(001) BaGeO3 surface in P2_12_12_1, d_slab = 6.4 Å by PBE0@PBE (remark: doubtful: the k-mesh, or the interpolation on it, may be too coarse) → theoretical energy band gap 5.9 eV
(11-20) HgSeTeZn surface in R3m, d_slab = 4.3 Å by DFT-PBEsol → theoretical energy band gap 1.6 eV
Ga2S2Se in Imm2, (100) surface, 3.7 Å film by HSE06@PBE → theoretical energy band gap 3.5 eV
PtS4Sn in P2/m, two-dimensional crystal, 2 monolayers by DFT (LDA) → theoretical energy band gap 1.1 eV